Simulation summary

bilayer of H-MoSeTe (Se-Mo-Te from the bottom) on H-MoSeTe (Te-Mo-Se from the bottom) midway between AbA BaB and AbA CbC stacking, sites lettered from the bottom, anions in capitals | optB86b-vdW (remark: not checked against measurements; sensitive to the choice of valence shells) | energy relative to AbA BaB stacking 20.39 meV per unit cell | interlayer spacing between the facing atomic planes 3.231 Å
bilayer of H-MoSTe (S-Mo-Te from the bottom) on H-MoSTe (Te-Mo-S from the bottom) midway between AbA BaB and AbA CbC stacking, sites lettered from the bottom, anions in capitals | rev-vdW-DF2 (remark: not checked against measurements; sensitive to the choice of valence shells) | energy relative to AbA BaB stacking 11.99 meV per unit cell | interlayer spacing between the facing atomic planes 3.051 Å